Computed values

formula  case  functional  remark  quadrupole coupling C_Q of ¹⁷O [MHz]
a-InGaZnO (In:Ga:Zn = 2:1:1)  O atom (bonded to 2 In and 2 Ga at 1.91 to 2.40 Å), sample 4, generated by quenching, no defect introduced  HSE06 on r2SCAN geometries  such values missed their lab check; a learned potential made the glass  1.29